## GaSc2Y3N6 in P3m1, +1.6% biaxial strain in the (11-20) plane
GGA-PBEsol results
strain along the (11-20) plane normal: -1.081 %

## alpha-Si3N4, +2.4% biaxial strain in the (11-20) plane
GGA-PBE results
strain along the (11-20) plane normal: -1.479 %

## Zn2AsBr in P3m1, +3% biaxial strain in the (11-20) plane
LDA results
strain along the (11-20) plane normal: -2.065 %

## GaScO3 in P63/mmc, -1.2% biaxial strain in the (11-20) plane
r²SCAN results
strain along the (11-20) plane normal: 1.198 %

## ordered Ga0.5Al0.5P in R3m, -1.5% biaxial strain in the (11-20) plane
GGA-PBEsol results
strain along the (11-20) plane normal: 0.969 %

## ordered Ga0.5Al0.5Sb in P3m1, -4.5% biaxial strain in the (11-20) plane
GGA-PBE results
strain along the (11-20) plane normal: 3.575 %

## paraelectric NbLiO3, -3% biaxial strain in the (11-20) plane
GGA-PBE results
strain along the (11-20) plane normal: 1.815 %

## Ti8C5 in R-3m, +0.5% biaxial strain in the (11-20) plane
GGA-PBEsol results
strain along the (11-20) plane normal: -0.241 %

## wurtzite BN, +0.8% biaxial strain in the (11-20) plane
GGA-PBEsol results
strain along the (11-20) plane normal: -0.165 %

## MnFe2Al in R-3m, +2% biaxial strain in the (11-20) plane
LDA results
strain along the (11-20) plane normal: -1.198 %

## Nb3Ti2N5 in R-3m, +0.5% biaxial strain in the (11-20) plane
GGA-PBE results
strain along the (11-20) plane normal: -0.384 %

## hcp Ru, -1.2% biaxial strain in the (11-20) plane
GGA-PBEsol results
strain along the (11-20) plane normal: 0.788 %

## ordered Sn0.2Si0.8C in P3m1, +1% biaxial strain in the (11-20) plane
GGA-PBE results
strain along the (11-20) plane normal: -0.336 %

## MoNb2TiN4 in P3m1, +1% biaxial strain in the (11-20) plane
r²SCAN results
strain along the (11-20) plane normal: -0.672 %

## ScGaN2 in P3m1, +4.5% biaxial strain in the (11-20) plane
GGA-PBEsol results
strain along the (11-20) plane normal: -3.244 %

## NbSiC2 in P3m1, -1.2% biaxial strain in the (11-20) plane
GGA-PBE results
strain along the (11-20) plane normal: 0.877 %

## NiCoO2 in R-3m, -2.4% biaxial strain in the (11-20) plane
GGA-PBE results
strain along the (11-20) plane normal: 3.589 %

## corundum-type Ta2Mg4O9, +2.4% biaxial strain in the (11-20) plane
r²SCAN results
strain along the (11-20) plane normal: -1.663 %

## Ag9InSn2 in P-6m2, +1.2% biaxial strain in the (11-20) plane
GGA-PBE results
strain along the (11-20) plane normal: -1.585 %

## α-quartz SiO2 in P3221, +1.5% biaxial strain in the (11-20) plane
GGA-PBEsol results
strain along the (11-20) plane normal: -0.058 %

## Al3As2Sb in P3m1, -1.5% biaxial strain in the (11-20) plane
GGA-PBE results
strain along the (11-20) plane normal: 0.938 %

## alpha-quartz-type FePO4 in P3121, -0.5% biaxial strain in the (11-20) plane
GGA-PBEsol results
remark: not the ground state
strain along the (11-20) plane normal: 0.224 %

## Zn3Hg5S7Se in P3m1, -0.5% biaxial strain in the (11-20) plane
GGA-PBE results
strain along the (11-20) plane normal: 0.564 %

## RuZrC in P-62m, -1.2% biaxial strain in the (11-20) plane
GGA-PBE results
strain along the (11-20) plane normal: 1.035 %